First-principles data

At the r²SCAN level, In4Nb7Mo5O24 in Pm shows a signed distance to the hull of all other phases (positive above) of 127 meV per atom and a DOS at the Fermi level of 0.11 per eV per atom.
According to vdW-DF3-opt2, Sr6Pb12(OH)4S15Br2 in C2/m has a signed distance to the hull of all other phases (positive above) of 21 meV per atom.
According to r²SCAN+U+rVV10, TaVO5 in P21/c has a signed distance to the hull of all other phases (positive above) of 37 meV per atom.
According to r²SCAN, Ti8VB18 in P6/mmm has a signed distance to the hull of all other phases (positive above) of 2 meV per atom and a DOS at the Fermi level of 0.21 per eV per atom.
At the r²SCAN level, SrBeBiH in R-3m shows a signed distance to the hull of all other phases (positive above) of 41 meV per atom.
According to r²SCAN+rVV10, Zn5In4As4Te5 in Imm2 has a signed distance to the hull of all other phases (positive above) of 7 meV per atom.
According to r²SCAN0, Ba24HgHf5O36 in P-1 has a signed distance to the hull of all other phases (positive above) of 79 meV per atom.
According to r²SCAN, Sc18Co8Ga4GeSi in P4/mmm has a signed distance to the hull of all other phases (positive above) of 67 meV per atom and a DOS at the Fermi level of 0.44 per eV per atom.
According to r²SCAN, Rh2Ir7HgSn8Bi2 in R-3m has a signed distance to the hull of all other phases (positive above) of 38 meV per atom and a DOS at the Fermi level of 0.39 per eV per atom.
According to r²SCAN+U, KCu3Ni3Sc(P2O7)4 in P2 has a signed distance to the hull of all other phases (positive above) of 34 meV per atom.
At the r²SCAN+U level, Ge7V3O20 in Cmmm shows a signed distance to the hull of all other phases (positive above) of 6 meV per atom.
At the r²SCAN+rVV10 level, 2H-WTe2 (remark: with spin-orbit coupling) shows a signed distance to the hull of all other phases (positive above) of 45 meV per atom.